First-principles data

rock-salt TlCl [Fm-3m], neutral Cl vacancy, 32-atom cell, Tl-rich by PET-OMat-S (machine-learned potential) -> formation enthalpy 0.54 eV
NaCl-type cesium fluoride(110), 12.8-Å-thick slab by PBE+D3 -> surface energy per unit area 0.46 J/m^2
Nb₃CN₂ [P6̄m2], neutral C-site vacancy (V_C), 24-atom cell, μ_i = μ_i(pure element) by GGA-PBEsol -> formation enthalpy 1.99 eV
ordered HgS₀.₅Te₀.₅ [R3m] by GGA-PBEsol -> density of electronic states g(E) within roughly 0.2 eV on either side of the Fermi level 0.088 states/eV per atom
ScZrGa2 [Pmmm], (110) surface, 4.8 Å film by PET-OMAD-S (machine-learned potential) -> surface energy per unit area 1.46 J/m^2
GeSnSTe(112̄0) [R3m], 8.3-Å-thick slab by GGA-PBE -> average nearest-neighbor distance 2.608 Å, slab thickness between the outermost nuclei 6.465 Å, minimum nearest-neighbour distance 2.473 Å
CoIr₂(001) [C2/c], 4.3-Å-thick slab by r²SCAN (remark: doubtful) -> net magnetic moment μ 0.94 μB per atom
CoNi₂Cu(110) [Pmm2], 8.0-Å-thick slab by WC -> density of electronic states g(E) within roughly 0.2 eV on either side of the Fermi level 1.204 states/eV per atom, electron spin polarization in an energy window around E_F -73.41 %, largest local magnetic moment (spin contribution) 1.757 μB
PtCuAl₄ [I422], In substitutional on Al (In_Al), 1 out of 16 by PET-OMAD-S (machine-learned potential) -> substitutional energy 0.56 eV
K₂H₆SnO₆ [R3̄] by GGA-PBE -> static relative permittivity 7.2
TaSnS₃Se [Pm] by LDA -> density of electronic states g(E) within roughly 0.2 eV on either side of the Fermi level 0.372 states/eV per atom
Cd4ZnSe4S [Cm] by GGA-PBEsol -> mean S–neighbor distance (4 nearest neighbors) 2.463 Å, mean Se–neighbor distance (4 nearest neighbors) 2.598 Å